1. Ba2AgAu (space group Amm2): r²SCAN unscreened plasma energy of free electrons 3.79 eV, least unscreened plasma energy over polarisations 3.06 eV, lowest plasmon 7.27 eV, plasmonic quality −ε1/ε2 at 633 nm 0.46, sunlight absorbed by an opaque piece 45 %, daylight through a 10 nm film 49 %
2. monoclinic CaP2 (space group P21/c, #14): HSE theoretical band gap 1.52 eV